Calculated properties

Q: What does binary-encounter-Bethe (BEB) theory on Hartree-Fock orbitals with an ωB97M-V threshold give for gaseous SiOCl(OH) (name: chloro(hydroxo)oxosilicon) (remark: not checked against measurements)?
A: The total electron-impact ionization cross section at 12 eV is 0.134 Å², the total electron-impact ionization cross section at 15 eV is 0.720 Å², the total electron-impact ionization cross section at 20 eV is 2.43 Å², the total electron-impact ionization cross section at 30 eV is 5.17 Å², the total electron-impact ionization cross section at 50 eV is 7.68 Å² and the total electron-impact ionization cross section at 70 eV is 8.42 Å².